Simulation summary

Crystal & Symmetry & System & Theory & Result \\
\hline
orthorhombic Mn1 O8 Sc2 Te1 & Cmmm & Nb replacing Te (NbTe), 1 in 4 & r2SCAN+rVV10 & energy of substitution -4.46 eV \\
trigonal Al2 C2 Cr1 Hf3 & P3m1 & N replacing C (NC) (next to 3 Cr and 3 Hf), 1 in 8 & PBEsol+DMFT & largest long-lived d-shell local moment in the paramagnetic state 1.355 Bohr magnetons; largest instantaneous d-shell magnetic moment 2.394 Bohr magnetons \\